{"compound": "Ra2PoBr2", "space_group": "P-3m1", "method": "r2SCAN+rVV10", "effective mass of electrons [mₑ]": 0.24}
{"compound": "Cs2PdBr4Cl2", "space_group": "I4/mmm", "method": "r2SCAN+rVV10", "computed band-gap energy [eV]": 0.61}
{"compound": "Cs2LiH3", "space_group": "Cmcm", "method": "hybrid DFT (HSE06)", "computed band-gap energy [eV]": 4.02}
{"compound": "Sr2Ir2Ga2B", "space_group": "C2/m", "method": "DFT (r2SCAN)", "bulk modulus B [GPa]": 54}
{"compound": "Ca3La2Pd4", "space_group": "P21/c", "method": "DFT (r2SCAN)", "ρ × λ (worst axis) [×10⁻¹⁶ Ω m²]": 43.6}
{"compound": "NaLi2VBr6", "space_group": "R3", "method": "r2SCAN+U+rVV10", "mean atomic volume [Å^3/atom]": 24.5}
{"compound": "Cs3FeF6", "space_group": "Fm-3m", "method": "r2SCAN+U", "ρ [g/cm3]": 4.44}
{"compound": "SbNS", "space_group": "P21/c", "method": "r2SCAN+rVV10", "elastic modulus c44 [GPa]": 16.4, "elastic modulus c55 [GPa]": 1.7, "elastic modulus c66 [GPa]": 1.0, "elastic modulus c15 [GPa]": 0.8, "elastic modulus c25 [GPa]": -1.8, "elastic modulus c35 [GPa]": -3.4}